Computed values

hexagonal rubidium hexafluoromanganate(IV) / r2SCAN+U / ΔE$_{f}$ -2.94 eV atom⁻¹
YRh3Zn2 (P6/mmm) / DFT (r2SCAN) / ΔE$_{f}$ -0.54 eV atom⁻¹
La$_{3}$Ti$_{4}$O$_{12}$ (No. 62) / r2SCAN+U / ΔE$_{f}$ -3.59 eV atom⁻¹
Zr$_{8}$C$_{3}$Bi$_{2}$N$_{3}$ (No. 164) / DFT (r2SCAN) / ΔE$_{f}$ -1.17 eV atom⁻¹
BaCoRuGe$_{2}$ (No. 119) / DFT (r2SCAN) / ΔE$_{f}$ -0.41 eV atom⁻¹
VMo (No. 74) / DFT (r2SCAN) / ΔE$_{f}$ -0.13 eV atom⁻¹
CsNd$_{2}$CuS$_{4}$ (No. 63) / r2SCAN+rVV10 / ΔE$_{f}$ -1.90 eV atom⁻¹
Zr$_{6}$PtZn (No. 139) / DFT (r2SCAN) / ΔE$_{f}$ -0.34 eV atom⁻¹
K$_{3}$Cr$_{2}$VTe$_{6}$ (No. 12) / r2SCAN+rVV10 / ΔE$_{f}$ -0.81 eV atom⁻¹
CsAgMoBr$_{6}$ (No. 5) / r2SCAN+U+rVV10 / ΔE$_{f}$ -0.92 eV atom⁻¹
La2Ag3In (Fmmm) / DFT (r2SCAN) / ΔE$_{f}$ -0.38 eV atom⁻¹
Sr$_{2}$Ca$_{2}$Co$_{3}$FeO$_{12}$ (No. 6) / r2SCAN+U / ΔE$_{f}$ -1.96 eV atom⁻¹